Simulation summary

Au₂ZnSiS₂Se₂ (C2) by GGA-PBEsol → lowest Γ-point phonon frequency excluding acoustic modes (imaginary reported as negative) 40.23 cm^-1
Rh₂CuAl (P4/mmm) by r²SCAN (remark: doubtful: differences from other cells or methods may come from unequal k-meshes, smearings or other settings) → lowest Γ-point phonon frequency excluding acoustic modes (imaginary reported as negative) 99.95 cm^-1
PdAu₂In (P4/mmm) by GGA-PBEsol → lowest Γ-point phonon frequency excluding acoustic modes (imaginary reported as negative) 74.25 cm^-1, basal-plane ρ_e-ph at 300 K 11.20 μΩ-cm, c-axis resistivity due to electron-phonon scattering at 300 K 16.43 μΩ-cm, electron-phonon coupling parameter 0.418, mean free path l_e of conduction electrons at 300 K 8.500 nm
TiSiC₂ (P4̄m2), [100] axis strained uniaxially by +0.8% by GGA-PBEsol → lowest Γ-point phonon frequency excluding acoustic modes (imaginary reported as negative) 255.8 cm^-1, Tr(κ_L)/3 at 300 K 82.40 W/(m K), lattice thermal conductivity κ_⊥ (normal to c) at 300 K 98.65 W/(m K), lattice thermal conductivity in the c direction at 300 K 49.89 W/(m K), directionally averaged lattice thermal conductivity at 300 K without isotope scattering 89.63 W/(m K)
InGa4PAs4 (R3m), +1.5% biaxial strain in the (0001) plane by GGA-PBEsol → lowest Γ-point phonon frequency excluding acoustic modes (imaginary reported as negative) 37.59 cm^-1
RuPt2Al4 (R-3m), +2% uniaxial strain along [0001] by PET-OMAD-S (machine-learned potential) → lowest Γ-point phonon frequency excluding acoustic modes (imaginary reported as negative) 95.99 cm^-1
CuGaAl (F4̄3m) by HSE → lowest Γ-point phonon frequency excluding acoustic modes (imaginary reported as negative) 184.8 cm^-1
BaAgGa3 (I4mm) by GGA-PBEsol → lowest Γ-point phonon frequency excluding acoustic modes (imaginary reported as negative) 66.74 cm^-1
rock-salt ZrC, (110)-plane biaxial strain: +3%, cell clamped out of plane by HSE → lowest Γ-point phonon frequency excluding acoustic modes (imaginary reported as negative) 328.3 cm^-1
YSc₂AlN₄ (R3̄m), -0.8% (101̄0) biaxial strain by PET-OMat-S (machine-learned potential) → lowest Γ-point phonon frequency excluding acoustic modes (imaginary reported as negative) 132.2 cm^-1
ordered W₀.₅Mo₀.₅Se₂ (Cm), external pressure of 2 GPa by r²SCAN+D3(BJ) → lowest Γ-point phonon frequency excluding acoustic modes (imaginary reported as negative) 105.0 cm^-1
Ca2GeO4 (Pbam) by GGA-PBEsol → lowest Γ-point phonon frequency excluding acoustic modes (imaginary reported as negative) 80.38 cm^-1, mean clamped-ion dielectric constant 4.034, orientationally averaged refractive index in the long-wavelength limit 2.008
LaScS2 (R-3m), on the lattice of LaYS2 by r²SCAN → lowest Γ-point phonon frequency excluding acoustic modes (imaginary reported as negative) 63.07 cm^-1, basal-plane ρ_e-ph at 300 K 41.08 μΩ-cm, c-axis resistivity due to electron-phonon scattering at 300 K 35.21 μΩ-cm, electron-phonon coupling parameter 0.632, mean free path l_e of conduction electrons at 300 K 3.531 nm
RbKNaSb (P63mc) by PET-OMAD-S (machine-learned potential) → lowest Γ-point phonon frequency excluding acoustic modes (imaginary reported as negative) 36.18 cm^-1
RbCaAuS₂ (Cmme) by r²SCAN → lowest Γ-point phonon frequency excluding acoustic modes (imaginary reported as negative) -33.76 cm^-1
ScAuAg (I4mm) by GGA-PBEsol → lowest Γ-point phonon frequency excluding acoustic modes (imaginary reported as negative) 114.9 cm^-1